Computed values

- Cu₄SnP₁₀ [R3m]: r²SCAN+rVV10 magnetic moment 0.0 μB/atom
- In₇AlSb₈ [F4̄3m]: HSE06 magnetic moment 0.0 μB/atom
- Cu₁₇Sn₂ [R3̄m]: r²SCAN+rVV10 magnetic moment 0.0 μB/atom
- Sr2Sb [R-3m]: vdW-DF3-opt2 magnetic moment 0.0 μB/atom